Calculated properties

Formula & System & Method & Remark & Result \\
\hline
O vacancy near the SiO₂/Si₀.₅Ge₀.₅(001) interface, with Si₀.₅Ge₀.₅ strained to Si & 0.9 Å into the Si0.5Ge0.5 from interface 1, total charge 0, reaction: Si-Si + H2 → Si-H + H-Si & HSE06 & one path at one site in one model; the reactants have a lower arrangement; not checked against measurements & initial-state energy relative to the isolated neutral site and gas-phase H₂ 0.18 eV \\
the aqueous cleavage of the Si-N bond of Si(NHSiH3)2(NH2)-NH2 (a cluster model of silicon nitride) by HF with H3O⁺ & 3 further explicit waters, etchant at 1 mol/L, its parts already together, a second alternative to the lowest path found, associative path & LC-ωPBE-D3(BJ)/SMD//B3LYP-D4 & this method missed its lab check; rough, as a constrained structure stands in for a saddle; ωB97M-V's Si-N barriers are far below those from measured etch rates & activation free energy at 25 °C (largest rise from the reactants or any earlier minimum) 45.2 kJ/mol \\
an isolated pair of neutral P and Ba atoms & lowest electronic state found, spin-unrestricted & scalar-relativistic r2SCAN & - & net number of unpaired electrons at 1.4 Å 1; net number of unpaired electrons at 1.5 Å 1; net number of unpaired electrons at 1.6 Å 1; net number of unpaired electrons at 1.8 Å 1; net number of unpaired electrons at 2 Å 1; net number of unpaired electrons at 2.2 Å 1 \\
w-AlN & As-on-Al substitution (AsAl) & HSE06 & - & shortest As–N bond length, q = -4 2.07 Å; magnitude of the As displacement from its lattice site for defect charge -4 0.71 Å \\
P21/c-phase Hf₀.₅Zr₀.₅O₂ with an uncompensated oxygen-vacancy concentration of 3.12% of oxygen sites & epitaxial constraint: polar phase (001), biaxial strain 0%, orientation of lowest energy for this phase, 1 SQS, Hf₁₆Zr₁₆O₆₂ & r2SCAN+rVV10 & not checked against measurements & smallest of the three pseudocubic lattice parameters 5.041 Å; intermediate pseudocubic lattice parameter 5.240 Å; pseudocubic long-axis length 5.247 Å \\
Gd-doped wurtzite GaN with Gd on 16.7% of cation sites & film orientation (0001), +2% biaxial strain, single quasi-random Ga₄₀Gd₈N₄₈ supercell, lowest unconstrained path located for switching 48 formula units & r2SCAN+rVV10 & not checked against measurements & ferroelectric switching barrier 80.8 meV per formula unit \\
a-SiO₂ (4.1 OH/nm²) & gain peak (mostly the bend of OH bonded to Si) in the infrared difference spectrum (after less before, reacting groups only, field normal to the surface, 20 cm-1 line width) of the step O-H* + O-Hf(C5H5)(NMe2)2* → (O)2Hf(C5H5)(NMe2)* + HNMe2 (earlier: HfCp(NMe2)3 binds at O-H and loses NMe2 as HNMe2), computational cell 1.5 nm² in area & r2SCAN+rVV10 & not checked against measurements; one small patch, and a learned potential made the glass; the product may have lower forms & IR intensity gained per cell (single-line equivalent at equal height) 51 km/mol \\
the gas-phase dissociative electron attachment e⁻ + BH2(SMe) → BH2⁻ + SMe & - & CCSD(T)//ωB97X-D3(BJ) & not checked against measurements; a ground state's spin is unsure & thermodynamic threshold (T = 0 K) 4.49 eV \\
two-atom system of uncharged Zr and I in free space & lowest electronic state found, head-on collision, vs. center-of-mass energy & scalar-relativistic CCSD(T) & not checked against measurements & turning-point distance for a collision energy of 30 eV 1.575 Å; turning-point distance for a collision energy of 300 eV 0.968 Å; turning-point distance for a collision energy of 1000 eV 0.707 Å; turning-point distance for a collision energy of 3000 eV 0.503 Å \\
clean (110) surface of molybdenum & reaction Mo(PhEt)2 → Mo(PhEt)* + PhEt* (Mo(PhEt)2 = bis(ethylbenzene)molybdenum) at a full inhibitor layer of pyridine (bound by pyridine → C5H4N* + ½ H2; 4.6 per nm²), less one molecule per cell,, 1.54 nm² supercell, gas pressure 10 Pa & transition-state theory on rev-vdW-DF2//r2SCAN+rVV10 & not checked against measurements; a structure isn't fully relaxed; from a constrained structure, not a true saddle; the final products' energy is unknown; with estimated vibrations & log10(net TOF / s⁻¹) at 150 °C, without competing reactions -54.2; log10(net TOF / s⁻¹) at 250 °C, without competing reactions -44.0; log10(net TOF / s⁻¹) at 350 °C, without competing reactions -37.1 \\
bond scission in SiHI₂* yielding SiHI* + I* on Si-terminated TiSi(210) (axes chosen so that b < c < a) & - & harmonic transition-state theory on RPBE//rev-vdW-DF2 & a bond is so stretched that an adsorbate may be little more than its pieces; the path may not begin at the reactant's pose & log10 of the forward rate constant in s⁻¹ at 200 °C 11.8; log10 of the forward rate constant in s⁻¹ at 300 °C 12.0; log10 of the forward rate constant in s⁻¹ at 400 °C 12.1 \\
amorphous phase of In-Ga-Zn-O with 5:1:6 cation stoichiometry & O atom (bonded to 3 In and 1 Zn; 3.84 Å from the defect) at an O vacancy (charge +2; the missing O was bonded to 4 In; nearest metals In at 1.7 Å, In at 2.1 Å, In at 2.3 Å, In at 2.5 Å and Zn at 3.2 Å) & LAK on r2SCAN geometries & such values missed their lab check; a learned potential made the glass; includes a lasting rearrangement of the glass & C_Q(¹⁷O) 2.37 MHz \\